Calculations on the Sn-Li pair (SnGa–LiGa) in wurtzite gallium nitride (space group P63mc) (charge 0, C1 symmetry) with PBEsol at r²SCAN's lattice yield a mean separation of the defect's lithium atom from 3 neighbouring nitrogen atoms of 2.004 angstrom.